Computed values

CaC2-II (space group C2/c) by r²SCAN => density 2.18 g cm⁻³, signed distance to the hull of all other phases (positive above) 93 meV atom⁻¹; vs expt.: density 2.17 g/cm³ (II, X-ray density)
tantalum molybdenum selenide Ta3MoSe2 (space group P4mm, tetragonal) by r2SCAN+rVV10 => formation energy from the elements -0.4 eV/atom
HfTi2N3I3 (space group Pmmn, orthorhombic) by r2SCAN+rVV10 => net spin moment 0.0 Bohr magnetons per atom
mercury manganese bromide HgMnBr4 (space group R-3m, rhombohedral) by r2SCAN+rVV10 => net spin moment 0.8 Bohr magnetons per atom
NiSe6I2 (space group P-1, triclinic) by HSE06 => calculated band gap E_g 1.4 eV
strontium iron oxide Sr7Fe2O11 (space group I4/mmm, tetragonal) by r²SCAN => density 5.20 g cm⁻³, signed distance to the hull of all other phases (positive above) 26 meV atom⁻¹, cohesive energy per atom 5.29 eV/atom, Fermi-level density of states 0.05 per eV per atom
Sr2BN2I (space group R-3m, rhombohedral) by r2SCAN+rVV10 => formation energy from the elements -1.5 eV/atom
magnesium cadmium sulfide Mg3CdS4 (space group Pm, monoclinic) by HSEsol => formation energy from the elements -1.4 eV/atom